Simulation summary

| crystal | symmetry | system | functional | formation energy per atom [eV per atom] |
|---|---|---|---|---|
| Mn0.25Cd0.75Se | P6_3mc, hexagonal | random substitutional alloy | r2SCAN+rVV10 | -0.77 |
| Ru0.033B0.967As | F-43m, cubic | random substitutional alloy | r2SCAN meta-GGA | -0.06 |